Y2O2Te (I4/mmm, #139), +1% biaxial strain in the (110) plane / EV93 / mean electronic dielectric constant ε∞: 6.945 / static refractive index n(0) averaged over directions: 2.635
C8H6IN (P-1, #2) / SOGGA11 / mean electronic dielectric constant ε∞: 2.774 / static refractive index n(0) averaged over directions: 1.665
hexagonal SrNiO3 (P63/mmc, #194) / DFT-LDA (remark: doubtful) / mean electronic dielectric constant ε∞: 6.486 / static refractive index n(0) averaged over directions: 2.547
MgHgZnS3 (P3m1, #156) / DFT (PBEsol) (remark: doubtful) / mean electronic dielectric constant ε∞: 6.473 / static refractive index n(0) averaged over directions: 2.544
ScIn2AlN4 (P4/mmm) / AK13 / mean electronic dielectric constant ε∞: 7.526 / static refractive index n(0) averaged over directions: 2.743
Mg2CdZnO4 (P3m1, #156), +1.2% biaxial strain in the (0001) plane / DFT (PBEsol) (remark: doubtful) / mean electronic dielectric constant ε∞: 4.448 / static refractive index n(0) averaged over directions: 2.109
NaBiS2 (I41/amd) / DFT (PBEsol) (remark: doubtful) / mean electronic dielectric constant ε∞: 15.03 / static refractive index n(0) averaged over directions: 3.876
IrAuS4 (P2/m) / DFT (PBEsol) (remark: doubtful) / mean electronic dielectric constant ε∞: 16.93 / static refractive index n(0) averaged over directions: 4.115
Zn3SnHg2S6 (P1, #1) / DFT (PBEsol) (remark: doubtful) / mean electronic dielectric constant ε∞: 8.055 / static refractive index n(0) averaged over directions: 2.838
Sr4Bi2Se (I4/mmm, #139) / DFT (r2SCAN) (remark: doubtful) / mean electronic dielectric constant ε∞: 9.432 / static refractive index n(0) averaged over directions: 3.071
RbK4CuSb2 (R-3m, #166) / DFT (PBEsol) (remark: doubtful) / mean electronic dielectric constant ε∞: 6.784 / static refractive index n(0) averaged over directions: 2.605
RbMg4PAs2 (P4/mmm, #123) / DFT (PBEsol) (remark: doubtful) / mean electronic dielectric constant ε∞: 7.546 / static refractive index n(0) averaged over directions: 2.747